First-principles data

| Crystal | Symmetry | Method | Formation energy from the elements [eV per atom] |
|---|---|---|---|
| MgPtS₃ | R3̄ | r2SCAN+rVV10 | -0.81 |